DFT results

compound, system, method, remark, "dissociation energy to interstitial H 8.9 Å inside the In₀.₅Ga₀.₅As, Fermi level at the middle of the In₀.₅Ga₀.₅As band gap [eV]", "H binding energy, interstitial reference 8.9 Å into the In₀.₅Ga₀.₅As (positive = bound), n-type limit with EF at the In₀.₅Ga₀.₅As CBM [eV]"
arsenic vacancy with added hydrogen near the interface of pseudomorphic In₀.₅Ga₀.₅As on InP(001), "depth in In₀.₅Ga₀.₅As = 0.8 Å, relative to interface 1", HSE06, one site in one model; not checked against measurements, 0.97, 1.49